| formula | space group | case | functional | density of states within about 0.4 eV of the Fermi level [states/eV per atom] | energy relative to the unstrained cell [meV/atom] | mean in-plane stress, positive in tension [GPa] |
|---|---|---|---|---|---|---|
| MgRh6P4 | P-6m2 | +2% biaxial strain in the (0001) plane, other dimensions held | r2SCAN | 0.451 | 16.01 | 9.114 |